Simulation summary

## scandium trialuminide (Al3Sc) (Pm-3m), randomly distributed Ar_Sc substitutional defects, concentration 23% on the scandium sublattice, 5.8 per 100 sites overall
GGA-PBEsol results
remark: many defects may have changed form on relaxing
root-mean-square displacement of the atoms from their lattice sites: 0.23 Å
largest principal strain against the perfect crystal at equal volume (in any cell, uncertain by up to 2 points): 0.8 %

## cobalt disilicide (CoSi2) (Fm-3m), Si lattice sites left vacant at random, 18% of Si sites or 12.1 defects per 100 total sites, initial magnetic moments parallel
GGA-PBEsol results
remark: the lattice partly rebuilt itself on relaxing; a cell changed shape, which a film might not allow; not fully relaxed
root-mean-square displacement of the atoms from their lattice sites: 0.59 Å
largest principal strain against the perfect crystal at equal volume (in any cell, uncertain by up to 2 points): 9.5 %